First-principles data

formula	symmetry	case	functional	result
CuAl2	I4/mcm	V on Al's site	PBEsol on r2SCAN geometries	magnetic moment on the V atom 1.60 μB
NiSi	Pnma	silicon-site vanadium	PBEsol on r2SCAN geometries	magnetic moment on the V atom 1.18 μB
Ti3SiC2	P63/mmc	V migration by the vacancy mechanism, on Si's site, paired with a vacancy of Si	PBEsol on r2SCAN geometries	magnetic moment of V at the transition state 0.16 μB
Ta2C	P-3m1	V migration by the vacancy mechanism, on Ta's site, paired with a vacancy of Ta	r²SCAN	magnetic moment of V at the transition state 0 μB; relaxation volume ΔV_rel at the transition state -6.7 Å^3; nearest vanadium-carbon distance at the transition state 2.01 Å